First-principles data

| Compound | Space group | System | Theory | Remark | Result |
|---|---|---|---|---|---|
| ferroelectric orthorhombic ZrO$_{2}$ | - | +3% biaxial strain in (100), no Poisson relaxation | GGA-PBE | - | mean distance to the nearest neighbour 2.101 Å; shortest distance from O to its first shell of neighbours 2.079 Å; longest distance from O to its first shell of neighbours 2.420 Å |
| TiLi$_{4}$O$_{4}$ | Cmcm | -0.5% uniaxial deformation along [001] | PET-OMat-S+D3(BJ) (machine-learned potential) | - | volume 10 Å³ per atom |
| Pb$_{6}$Au$_{4}$Eu | I$\bar{4}$2m | - | PBE+U | - | largest spin moment on one atom 6.750 μB |
| HgCdS$_{2}$ | P3m1 | +2% uniaxial deformation along [0001] | GGA-PBEsol | - | energy relative to the unstrained cell 1.949 meV/atom; uniaxial stress, positive in tension 1.360 GPa |
| trigonal ordered MoS₀.₂₅Se₀.₂₅Te₁.₅ | P3m1 | -0.8% biaxial strain parallel to (0001) | r2SCAN+rVV10 | - | energy relative to the unstrained cell 1.806 meV/atom; mean in-plane stress, positive in tension -1.421 GPa |
| Ru$_{2}$Cl$_{3}$Br$_{3}$ | Pm | ε$_{biax}$ = +1% in the (001) plane | PBE+D3(BJ) | - | volume 25 Å³ per atom |
| NaLiMg2F6 | Amm2 | +2% biaxial strain in the (100) plane, other dimensions held | GGA-PBEsol | - | energy relative to the unstrained cell 2.523 meV/atom; mean in-plane stress, positive in tension 2.589 GPa |
| MoNbN$_{2}$ | P6$_{3}$/mmc | - | GGA-PBEsol | - | density of states within about 0.2 eV of the Fermi level 0.326 states/eV per atom |
| Y5InN6 | C2/m | - | SCAN | - | mean electron effective mass 0.32 electron masses |
| InScN$_{2}$ | R$\bar{3}$m | ε$_{biax}$ = +0.75% in the (0001) plane | GGA-PBEsol | - | lowest optical phonon at the zone centre (negative if imaginary) 130.6 cm⁻¹ |
| SnGe$_{2}$SiO$_{8}$ | C2 | - | GGA-PBEsol | - | shortest distance from Ge to its first shell of neighbours 1.744 Å; longest distance from Ge to its first shell of neighbours 1.758 Å |
| NbHfPb$_{2}$O$_{6}$ | R3m | - | GGA-PBEsol | - | density 9.552 g/cm³; mean distance to the nearest neighbour 2.142 Å; lattice constant a 5.755 Å; lattice constant c 14.21 Å; shortest distance from Pb to another atom 2.643 Å |
| AgNaCl$_{2}$ | P3m1 | - | GGA-PBEsol | - | calculated band gap 1.9 eV |
| NbCrS$_{4}$ | Cmmm | ε$_{biax}$ = -2.25% in the (001) plane | GGA-PBEsol | - | volume 18 Å³ per atom |
| InYSr$_{2}$Se$_{5}$ | Cmc2$_{1}$ | - | DFT-LDA | - | calculated smallest direct gap 1.202 eV |
| SnGeO4 | Cmmm | +1% biaxial strain in the (001) plane, other dimensions held | GGA-PBEsol | without LO-TO splitting | highest zone-center phonon frequency 748 cm⁻¹ |
| SnSiS$_{2}$Se$_{2}$ | P2/m | - | HSE | - | calculated band gap 1.2 eV |
| Cd$_{5}$S$_{2}$Se$_{2}$Te | I4mm | - | GGA-PBEsol | - | volume 23 Å³ per atom |
| alpha-PbO2-type GeO2 | Pbcn | - | GLLB-SC | - | hole mass (harmonic mean over directions) 0.962 m_e |
| PtTiSSe$_{3}$ | P3m1 | - | SevenNet-0 (machine-learned potential) | doubtful: it includes the strain energy of another functional's geometry | formation energy -0.8 eV per atom |
| Ga$_{5}$In$_{3}$Se$_{8}$ | - | atomically thin sheet, strained -2% along both in-plane axes | DFT-LDA | doubtful | electron affinity 3.9 eV |
| WC-type NbN | - | +2% biaxial strain in (0001), no Poisson relaxation | GGA-PBE | - | density of states within about 0.2 eV of the Fermi level 0.125 states/eV per atom; energy relative to the unstrained cell 19.23 meV/atom; mean in-plane stress, positive in tension 14.12 GPa |
| TaBiPb$_{2}$O$_{6}$ | Amm2 | ε$_{biax}$ = -1.5% in the (001) plane | GGA-PBE | - | calculated smallest direct gap 1.810 eV |
| Ca$_{3}$P$_{2}$ | P$\bar{3}$m1 | -2% uniaxial deformation along [11$\bar{2}$0] | GW (G0W0@PBE) | - | calculated band gap 2.1 eV |